Simulation summary

formula	space group	functional	highest magnetic moment on any atom [μB]	saturation magnetisation μ_0M_s [T]	absolute value of the spin polarization at EF [%]	energetic preference for ferromagnetism over the lowest-lying alternative ordering [meV per magnetic atom]
MnNaK2H6	Fm-3m	r²SCAN	3.04	0.34	100	31